{"formula": "Bi3 Pt2 Sn1", "sg": "Pm, no. 6", "xc": "r2SCAN+rVV10", "ratio of the second-greatest to the greatest of the three principal plasma energies": 0.90, "share of sunlight that a flat surface absorbs [%]": 38, "transmittance of daylight through a film 200 nm thick [%]": 0.00, "plasmonic quality −ε1/ε2 at 555 nm": 0.08, "reflectance at 555 nm [%]": 61, "contrast of the reflectance between polarisations at 555 nm [points]": 4}